Computed values

Formula & Space group & System & Theory & Remark & Calculated VBM–CBM gap [eV] & experiment \\
\hline
Nb₂MoRu₄Cu & P4/mmm & lattice fixed to that of Nb₂MoRu₄Ag & HSE06 & - & 0.00 & - \\
C₃FN & P2₁/m & - & HSE06+D3 & - & 6.00 & - \\
TaPt₂S₃Se₃ & Cm & - & HISS & - & 0.00 & - \\
Ru₂CuAl & P4mm & lattice fixed to that of Ag₂CuAl & HSE06 & - & 0.00 & - \\
ZrCo₂P₂ & P3̄m1 & - & r2SCAN & - & 0.00 & - \\
Sc2IrPd & P4/mmm & - & WC & - & 0.00 & - \\
ordered Mg₀.₂₅Hg₀.₂₅Zn₀.₅Te & I4̄2m & - & HSE06 & - & 1.80 & - \\
OsRuSe4 & P21/c & - & HSE06 & - & 0.77 & - \\
SbBr3 & P-1 & at 1 GPa & HSE06+D3(BJ) & - & 3.25 & - \\
Cu2In & Cmcm & +1.5% biaxial strain in the (001) plane & HSE06 & - & 0.00 & - \\
ZnHfSb & P4/nmm & - & HSE06 & - & 0.00 & - \\
BeCu2Cl4 & I-42m & at 16 GPa & LDA & - & 2.36 & - \\
Hf₂NiAu & P4mm & - & r2SCAN-L & - & 0.00 & - \\
SrO & P6₃/mmc & - & DD-r2SCANH & - & 5.43 & SrO (Fm-3m): band gap = 5.8 eV \\
Mg₂Pt₄Pd₂B & I4/mmm & - & vdW-DF2 & - & 0.00 & - \\
Ru₂Co₂Ni & P2/m & - & PBEsol & - & 0.00 & - \\
Mg₆GeO₈ & Fm3̄m & under biaxial strain of -3% in the (001) plane & r2SCAN0 & - & 7.59 & - \\
BaZrO₃ & Cmmm & - & HSE06 & - & 4.62 & BaZrO3 (cubic perovskite, Pm-3m): band gap = 5.3 eV \\
Ti₅NbC₃ & P31m & - & TPSS & - & 0.00 & - \\
WZnAl2 & I-4m2 & -2% biaxial strain in the (001) plane & SOGGA & - & 0.00 & - \\
Ba₄Cd₂BiAs₃ & Cm & - & PBEsol & doubtful: the gap is so narrow that the bands may be crossed or inverted & 0.07 & - \\
SbInO₃ & R3c & - & r2SCAN & doubtful & 3.44 & - \\
LiRh₂Mg & Fm3̄m & - & PBEsol & - & 0.00 & - \\
ZnIn₂SnN₄ & I4̄2m & - & PBE0 & - & 1.53 & - \\
Ta3B2S & P63/mmc & - & PBEsol & - & 0.00 & - \\
Mg₃RhCd₂ & P4/mmm & lattice fixed to that of Mg₃RhAg₂ & optPBE-vdW & - & 0.00 & - \\
AgCu₅ & P4/mmm & -1.5% strain applied along the [110] axis & WC & - & 0.00 & - \\
Ruddlesden–Popper Sr₃Ti₂O₇ & - & under biaxial strain of -1.6% in the (001) plane & HSE06 & - & 3.54 & unstrained Sr3Ti2O7 (layered perovskite, I4/mmm): band gap = 3.2 eV \\
ordered Zr₀.₅Ti₁.₅N & Imma & - & HSE12+SOC & - & 0.00 & - \\
Li₂TiO₃ & Cmmm & - & DD-r2SCANH+SOC & - & 4.44 & - \\
ordered Mg₀.₅Hg₀.₅Te & Amm2 & - & r2SCAN0 & - & 2.09 & - \\
VS₂ & Pa3̄ & - & TM & - & 0.80 & - \\